r²SCAN+D4 predicts that SbSe2F6 (P-1) has a heat of formation of -1.95 eV/atom.

r2SCAN predicts that Gd3UN4 (I4/mmm) has a heat of formation of -1.73 eV/atom.

r2SCAN predicts that half-Heusler LiMgAs has a heat of formation of -0.90 eV/atom.

r²SCAN+U+rVV10 predicts that ZnMoCl4 (C2/c) has a heat of formation of -1.15 eV/atom.

r²SCAN+rVV10 gives ArNiF4 (P2_1/c) a heat of formation of -1.31 eV/atom.

r2SCAN predicts that CuZr3S6 (Cm) has a heat of formation of -1.58 eV/atom.

r2SCAN predicts that CaCo2B2 (Pnma) has a heat of formation of -0.20 eV/atom.

In experiments on TlAgS (phase not stated), the formation enthalpy is -72.9 kJ/mol (298 K, EMF). r²SCAN+rVV10 gives TlAgS (P21/m) a heat of formation of -0.24 eV/atom.